DFT results

Within SevenNet-0 (machine-learned potential), LaScPt2Zn [No. 119] is found to have a volume per atom of 21.0 A^3/atom.

Within HSEsol, HfCu2 [No. 191] (+0.75% isotropic strain within the (0001) plane) (remark: doubtful) is found to have an energy relative to the unstrained structure of 1.607 meV atom⁻¹.

Within HSE, KCN [No. 59] is found to have a volume per atom of 23.1 A^3/atom.

Within PBEsol+D3(BJ), CsLiCdS2 [P3m1] is found to have a m_e* of 0.21 mₑ.

Cu2FeSiS4 [No. 121] was studied in SevenNet-l3i5 (machine-learned potential) (remark: not the ground state), where its elastic tensor component C44 equals 37.04 GPa, its ν (Hill average) equals 0.348, its longitudinal wave velocity of the polycrystalline aggregate equals 5.457 km s⁻¹, its transverse acoustic velocity v_T in polycrystalline form equals 2.634 km s⁻¹ and its θ_D^el equals 336.4 K.

Within HSE, antiperovskite Mn3PtN [No. 221] (remark: not the ground state; without LO-TO splitting) is found to have a top zone-centre optical mode of 583 cm⁻¹.

Within LAK, Pd2Sn3 [No. 164] is found to have a theoretical E_g of 0.00 eV.

Within GGA-PBEsol, Nb5VMo2 [No. 5] is found to have a bulk modulus B_0 of 204 GPa.

Within PET-OMat-S (machine-learned potential), Zr2Co2BiSb [No. 115] (superlattice with 1/1 periodicity) is found to have a heat of formation of -0.58 eV per atom.

NaLuPoTe [No. 166] (superlattice with 2/2 periodicity) was studied in r²SCAN, where its m_e* equals 0.45 mₑ.

CsZnP [No. 187] was studied in r²SCAN, where its calculated density equals 4.492 g cm⁻³, its average nearest-neighbour interatomic distance equals 2.828 Å, its unit cell dimension a equals 4.095 Å, its c equals 5.836 Å and its average distance from the Cs site to its 12 nearest neighbors equals 3.756 Å.

Within PET-OMat-S (machine-learned potential), WNi2Al3 [No. 123] is found to have a minimum optical phonon frequency ω_min at the Γ point (imaginary modes negative) of 93.55 cm⁻¹.

In the lab, unstrained MnB (Pnma) shows a band gap of 0 eV (a metal, no gap). Within TM, FeB-type MnB [No. 62] (-1% isotropic strain within the (100) plane) is found to have a theoretical E_g of 0.00 eV.

Within BLYP, MgMoRh2 [No. 123] (remark: doubtful) is found to have a mean carrier speed at the Fermi energy of 4.811 10⁵ m/s.

BeZn3S2TeSe [No. 38] was studied in GGA-PBEsol, where its ε_∞ (isotropic average) equals 6.935 and its direction-averaged n(0) equals 2.634.

Sc2ZnGeN4 [No. 82] was studied in PET-OMAD-S (machine-learned potential), where its volume per atom equals 12.7 A^3/atom.

Within r²SCAN, Cd2ThS4 [No. 65] (remark: doubtful) is found to have an ε_∞ (isotropic average) of 6.837 and a direction-averaged n(0) of 2.615.

Within HSE, Mg3Rh3Ge [R-3m] is found to have a N(E) within ~0.2 eV of E_F of 0.139 states/eV per atom.

Within rSCAN, BeZnS2 [P-4m2] (-3% biaxial strain in the (001) plane) is found to have a volume per atom of 16.3 A^3/atom.

Within r²SCAN, Ga7P3As3Sb [No. 160] (uniaxial strain ε = -1.2% along [0001]) is found to have a volume per atom of 22.3 A^3/atom.

MgBeZnSe3 [No. 156] was studied in r²SCAN, where its ε(0) equals 8.3.

NaLiZnSe2 [No. 156] was studied in DSH, where its theoretical E_g equals 2.83 eV.

Within BLYP+D3(BJ)+SOC, AgCdIrH6 [No. 216] (remark: without LO-TO splitting) is found to have a top zone-centre optical mode of 2070 cm⁻¹.

Within DFT-LDA, Ba2Mg2TeSe3 [No. 6] is found to have a m_e* of 0.20 mₑ.

Within HSEsol, AgCoSe2 [No. 122] is found to have a magnetization M of 0.25 μ_B/atom.

MgIrGa [No. 107] (+2% isotropic strain within the (001) plane) was studied in r²SCAN, where its minimum optical phonon frequency ω_min at the Γ point (imaginary modes negative) equals 157.6 cm⁻¹.

Au2Zn [No. 36] (same cell size and shape as Au2Al) was studied in r²SCAN, where its theoretical E_g equals 0.00 eV.

Cd2Mg3STe4 [No. 160] was studied in AM05, where its m_e* equals 0.19 mₑ.

MgCdHgSe3 [No. 115] was studied in GGA-PBEsol (remark: without LO-TO splitting), where its top zone-centre optical mode equals 303 cm⁻¹.

Within PBEsol+D3, Na2CdO2 [I4/mmm] is found to have a heat of formation of -1.33 eV per atom.

Within evGW0@PBEsol, RbScO2 [No. 122] is found to have a theoretical E_g of 5.31 eV.

Zn3HgS4 [Cmmm] was studied in PET-OMat-S (machine-learned potential), where its volume per atom equals 18.2 A^3/atom.